Pd<sub>2</sub>Si (palladium silicide) in P-62m by DFT (PBEsol) → density of states within about 0.2 eV of the Fermi level 0.205 states/eV per atom